DFT results

| Crystal | Symmetry | Case | Functional | Remark | Result |
|---|---|---|---|---|---|
| BuOH adsorbed on bare Ru(0001) | - | coverage 0.99 per nm², intact | r²SCAN+rVV10 | - | adsorbate charge state from Bader charge analysis (net charge, electron gain negative) 0.00 e; Δφ upon adsorption -1.16 eV |
| free-standing (011) slab of polar orthorhombic (Pca21) Hf₀.₅Zr₀.₅O₂ with 8 cation layers | - | polar axis c, Hf and Zr in alternate planes, 1×2 cell, with 3 × (OH⁻ added on the positive face and H⁺ added on the negative face) per 75 Å² cell | r²SCAN+rVV10 | not checked against measurements; it may have no barrier to the lower form; only metastable | polar displacement at the film center normalized to the bulk value (along the bulk polar direction) 142 %; magnitude of the cation off-centring relative to the anions, parallel to the surface, at the centre of the film 0.276 angstrom; polar shift of the cation sublattice against the anion sublattice at the slab center, toward the positive face 0.302 angstrom |
| monoclinic ZrO₂ | - | Ti on the Zr site, charge +1, spin 1/2, about C1 symmetry, nucleus: Ti with 7 O at 1.86 to 2.29 Å, part of the defect, 2.07 Å from the atom with the most spin | r²SCAN on HSE06 geometries | transition-metal guests' couplings missed their lab check; a lower, rearranged state exists; much of the isotropic part may be the PAW potential's error; the orbital term is left out, and may be large; in a test radical the isotropic part was over 25% off the all-electron value | isotropic part of the ⁴⁷Ti hyperfine tensor 5.21 MHz |
| single Cu adatom at an In-substituted B-type step of Cu(111), with every second edge atom replaced by In | - | - | PBEsol | the same calculation in r2SCAN+rVV10 missed its lab check on metal adatoms; the adatom is metastable, as it's lower once it enters or rearranges the surface; the added element's arrangement is assumed | adsorption energy at the base of the step, with respect to an isolated atom (negative means binding) -3.723 eV |
| Hf₀.₅Zr₀.₅O₂ in the monoclinic P21/c structure, Y content 6.25% of cation sites, oxygen-vacancy content 1.56% compensating and 1.56% uncompensated, per oxygen site | - | stress-free, one quasi-random Hf15Zr15Y2O62 cell | PBEsol | not checked against measurements | shortest pseudocubic lattice parameter 5.137 angstrom; intermediate-length cell edge in the pseudocubic setting 5.203 angstrom; largest of the three pseudocubic cell lengths 5.298 angstrom |
| 4H-SiC | P6₃mc | W in an interstitial position, net spin 0 μB at charge +4 and 1 μB at charge +3 | HSE06 | an unsure charge correction | generalised configuration coordinate offset ΔQ between the +4 and +3 charge states 2.42 amu^½ Å; max. atomic displacement, +4/+3 0.15 angstrom |
| reaction Ni(dmap)2* → Ni(dmap)* + dmap* on Ni-terminated δ-Ni2Si(100) (axes b < a < c) | - | dmap: 1-dimethylamino-2-propoxide | harmonic transition-state theory on r²SCAN+rVV10//rev-vdW-DF2 | the same calculation in rev-vdW-DF2 missed its lab check on barriers; DFT didn't follow the whole path | log10(kf/s⁻¹) at 200 °C 7.2; log10(kf/s⁻¹) at 300 °C 8.3; log10(kf/s⁻¹) at 400 °C 9.1; log10 of the reverse rate constant in s⁻¹ at 300 °C, per site at unit coverages -6.1; common logarithm of the reaction probability per molecule striking the surface from the gas at 300 °C 0.0 |
| bare Si(100) in the p(2×2) buckled-dimer reconstruction | - | N atom (bonded to 2 C, and to Si of the surface) of intact adsorbed pyridine, coverage 0.85 per nm² | HSE06 ΔSCF on r²SCAN+rVV10 geometries | less sure, as electrons probably drifted into a level that the hole pulls down | N 1s core ionization energy (relative to the vacuum level of the surface with no adsorbate, calibrated using one experimental peak) 405.58 eV |
| β-Si3N4(0001) with 6.0 OH and 6.0 NH per nm² | - | reaction O-H* + Mo(NMe2)4 → O-Mo(NMe2)3* + HNMe2 (Mo(NMe2)4 = tetrakis(dimethylamido)molybdenum), 1.50 nm² cell | rev-vdW-DF2//r²SCAN+rVV10 | not checked against measurements; the slab has a lower form | reaction energy from the separated reactants to the separated products -0.85 eV |
| intermediate in the mechanism of Rh(SiCl₃)(CO)₂ + HCl formation from RhCl(CO)₂ + SiHCl₃ by vapor-phase silylation | - | singlet, whose only reacting bonds are the old Rh-Cl and the new Rh-Si, off the path | ωB97X-D3(BJ) | - | Rh-Cl internuclear distance for the bond broken in going from reactants to products 2.29 angstrom; MBO(Rh–Cl) for the bond broken during the reaction 0.89; H-Si internuclear distance for the bond broken in going from reactants to products 2.22 angstrom; MBO(H–Si) for the bond broken during the reaction 0.14; Rh–Si distance (bond formed in the reaction) 2.25 angstrom; Mayer bond order for the rhodium–silicon bond established in the course of the reaction 0.97 |
| the gas-phase reaction HfPh(OMe)3 → Hf(OMe)3 + Ph | - | - | PBE0-D3(BJ) | not checked against measurements | BDE at 298 K 349.7 kJ mol⁻¹; ΔS_rxn at 298 K and 1 bar 196 J/(mol K) |
| amorphous In-Ga-Zn oxide (In:Ga:Zn = 1:1:2) | - | Zn atom (bonded to 4 O; to 5 O without the defect; 3.08 Å from the defect) at interstitial H (charge -1; as a hydroxyl; nearest metals In at 2.5 Å, In at 2.6 Å, Zn at 2.6 Å, Zn at 2.8 Å and In at 2.9 Å) | r2SCAN | such values missed their lab check; a learned potential made the glass; metals trap two of the electrons, and in HSE06 such forms are almost never as stable as charge +1 | zinc-67 quadrupolar coupling C_Q 13.7 MHz; electric field gradient asymmetry parameter 0.49 |
| low quartz (SiO₂) | - | defect pair of F on the O site and an O vacancy, charge 0, spin 1/2, about C1 symmetry, nucleus: O with 2 Si at 1.61 to 1.62 Å, 3.41 Å from the atom with the most spin | r²SCAN on HSE06 geometries | - | ¹⁷O NQCC -5.14 MHz; local spin population from Voronoi analysis 0.019 electrons |
| Mo(110)-(2×1)-O (θ = 1/2, 3-fold hollow sites) | - | C atom (in C2H5; bonded to 3 H and C) of reacted AlEt3 (split into C4H10Al (on O) and C2H5 (on Mo)), coverage 0.89 per nm² | RPBE ΔSCF on r²SCAN+rVV10 geometries | its lab check passed, but had no case like this; other products may be lower | C 1s XPS peak position on a Fermi-referenced binding-energy scale calibrated with one measured line 284.22 eV |
| a-InGaZnO₄ model prepared by cooling at 270 K/ps | - | In atom (with a share of the trapped electrons; neighbours O at 2.07, 2.19, 2.19, 2.23 and 2.41 Å; nearest metal In at 2.84 Å; 3.82 Å from the defect) at an O vacancy holding one H (charge -1; as H on metal; the missing O was bonded to 2 In and 1 Zn; nearest metals In at 1.9 Å, In at 2.0 Å, In at 2.6 Å, Ga at 3.2 Å and Ga at 3.3 Å) | HSE06 ΔSCF on r²SCAN geometries | not checked against measurements; a learned potential made the glass; metals trap two of the electrons, and in HSE06 such forms are almost never as stable as charge +1; includes a lasting rearrangement of the glass; without the cell's charged background, about 0.2 eV higher per unit of positive charge | In 3d XPS binding energy shift vs. the mean over In atoms in the defect-free film -0.60 eV |
| gaseous FeI(CO)2 | - | name: dicarbonyliodoiron | ωB97X-D3(BJ) | - | Fe Hirshfeld charge 0.16 e; I Hirshfeld charge -0.28 e; Hirshfeld charge per carbonyl ligand 0.06 e; Hirshfeld spin density on Fe 2.89; Hirshfeld spin density on I 0.12; Hirshfeld spin population per carbonyl ligand -0.01 |
| hydrogenated amorphous silicon nitride (SiN:H) with 20% H (modelled as Si44N62H26) | - | one CH4 molecule | transition-state theory on r²SCAN on r²SCAN+rVV10 geometries | not checked against measurements; the glass is a bond-switching model; uncertain by an order of magnitude or more; a real film may be far more permeable | decadic logarithm of the gas permeability coefficient in mol/(m s Pa), low-concentration limit, 25 °C, median of 5 model cells -88.2; decadic logarithm of the gas permeability coefficient in mol/(m s Pa), low-concentration limit, 200 °C, median of 5 model cells -61.5; decadic logarithm of the gas permeability coefficient in mol/(m s Pa), low-concentration limit, 400 °C, median of 5 model cells -47.9 |
| one added water molecule (whole or as two hydroxyls) in amorphous Ga-Zn oxide (Ga:Zn = 1:2) | - | at a site beside a void where it rests at charge 0 as two hydroxyls, with O bonded to Ga at 1.90 Å, Zn at 2.02 Å, Zn at 2.43 Å, and O bonded to Zn at 1.96 Å, Zn at 1.97 Å | DD-PBE0 | a learned potential made the glass; not checked against measurements, and a related check on crystals missed; one site in one model | energy of two hydroxyls relative to the intact molecule -0.41 eV |
| clean Ir(111) surface | - | F atom (bonded to S; F-S 1.57 Å; one of 2 alike) of intact adsorbed SF4, coverage 0.98 per nm² | r²SCAN+rVV10 | at best metastable, as a reacted form is lower | vertical distance above the highest heavy atom of the adsorbate-free surface 3.4 angstrom |
| an O vacancy with added N near the interface of amorphous SiO2 on amorphous InGaZnO4 | - | 1.2 Å into the amorphous InGaZnO4 from interface 2 | r2SCAN | one site in one model; an unsure charge correction; not checked against measurements | binding energy with respect to atomic N (positive = exothermic binding), q = -1 → -1 5.85 eV |
| bare Si(100), with buckled dimers (p(2×2)) versus amorphous Si2N2O with 1.7 NH2, 3.4 OH and 3.4 NH per nm² | - | initial uptake of (tert-butyl)phosphine with no inhibitor, precursor at 10 Pa | transition-state theory on r²SCAN+rVV10 (no better than guessing on published processes) | this method missed its lab check on sticking probabilities; first steps on ideal surfaces, not a film's selectivity; one patch of a glass that a learned potential made; the limits are for a further step that takes 1 s or no time; the slab has a lower form; this approach missed its lab check on selectivity; uptake on bare Si may be too low | lower bound for the base-10 logarithm of the ratio of uptake rates on clean, unterminated Si versus Si₂N₂O at 500 °C 10.6; lower bound for the base-10 logarithm of the ratio of uptake rates on clean, unterminated Si versus Si₂N₂O at 600 °C 8.6; upper bound on log₁₀[r_uptake(bare Si)/r_uptake(Si₂N₂O)] at T = 500 °C 15.4; upper bound on log₁₀[r_uptake(bare Si)/r_uptake(Si₂N₂O)] at T = 600 °C 15.3 |
| aqueous Al(OH)F(H₂O)-OAl(OH)₂(H₂O) + HCl reaction (Al–O cleavage, Al₂O₃ cluster model) | - | 3 further explicit waters, etchant at 1 mol/L, its parts already together, a path on which the metal first binds the new group | r²SCAN-D4/SMD//B3LYP-D4 | this method missed its lab check; the change with temperature is unreliable; the metal has fewer neighbors than in many solids, so may react far more easily than its film; the metal may hold too few waters; ωB97M-V's barriers on metals are below measured ones; forms with a further bridge, which can be much lower, were left out | log10 of the pseudo-first-order Eyring rate constant per bond in s⁻¹ at 80 °C and 1 mol/L preassociated etchant 2.2 |
| monoclinic (P21/c) HfO2 with La on 6.25% of the cation sites and compensating vacancies on 1.56% of the O sites | - | clamped to the polar phase's (111) plane at -3% biaxial strain, in its own lowest orientation, one quasi-random Hf30La2O63 cell | PBEsol | not checked against measurements | average low-frequency dielectric constant at constant strain 20.0; out-of-plane static dielectric constant at constant strain, long axis about 55° and twofold axis about 55° off the film normal, the normal lying in its acute angle 21.7; orientationally averaged ε∞ 4.97; lowest principal static κ at fixed strain 15.0; intermediate principal component of the static permittivity tensor (clamped) 20.4; largest principal static dielectric constant at fixed strain 24.6 |
| gaseous ZnMeF | - | name: fluoro(methyl)zinc | ωB97M-V//ωB97X-D3(BJ) | not checked against measurements | ionization energy (adiabatic) 10.69 eV |